First-principles data

Q: What does perturbation theory (r²SCAN) give for columbite-type V$_{2}$CdO$_{6}$?
A: The clamped-ion permittivity ε$_{∞}$ used for AMSET transport calculations is 6.0.

Task: estimate the perturbation theory (r²SCAN) result for InZnPS (R3m).
Answer: clamped-ion permittivity ε$_{∞}$ used for AMSET transport calculations 7.3

Q: What does perturbation theory (r²SCAN) give for Ga$_{2}$MgN$_{2}$ (R$\bar{3}$m)?
A: The clamped-ion permittivity ε$_{∞}$ used for AMSET transport calculations is 6.5.

Task: estimate the perturbation theory (r²SCAN) result for In$_{2}$BaTe$_{4}$ (Cccm).
Answer: clamped-ion permittivity ε$_{∞}$ used for AMSET transport calculations 7.5